We ran DD-RSH-CAM with spin-orbit coupling on Bi2O3 (#227) and found that its calculated DD-RSH-CAM minimum direct gap minus fundamental gap is 0.12 eV.

We ran DD-RSH-CAM with spin-orbit coupling on PdSrH4 (#15) and found that its calculated DD-RSH-CAM minimum direct gap minus fundamental gap is 0.63 eV.

We ran DD-RSH-CAM on VO2F (#176) and found that its calculated DD-RSH-CAM minimum direct gap minus fundamental gap is 0.19 eV.

When ordered CuGa0.5Al0.5Se2 (#121) is calculated with DD-RSH-CAM with spin-orbit coupling, the calculated DD-RSH-CAM minimum direct gap minus fundamental gap is 0.00 eV.

We ran DD-RSH-CAM with spin-orbit coupling on PaSr2P3 (#15) and found that its calculated DD-RSH-CAM minimum direct gap minus fundamental gap is 0.21 eV.